Q: What does rev-vdW-DF2 give for HCO on CO-precovered Ir(111) (7.8 CO/nm²) (periodic surface cell of 1.03 square nanometres) (remark: the layer rearranges into a higher form than its reference, and a lower one may exist)?
A: The smallest bond length between C of the adsorbate and Ir of the surface is 1.96 Å, the smallest bond length between O of the adsorbate and Ir of the surface is 2.18 Å, the r(C–H) within the adsorbate is 1.11 Å and the r(C–O) within the adsorbate is 1.26 Å.